formula, space group, theory, "ε″ (interband, 0.5 eV)", "ε″ (interband, 0.75 eV)", "ε″ (interband, 1 eV)", "ε″ (interband, 1.25 eV)", "ε″ (interband, 1.5 eV)", "ε″ (interband, 2 eV)"
Ag1 Rh1 Y3, C2/m, r2SCAN meta-GGA, 68, 47, 35, 29, 24, 13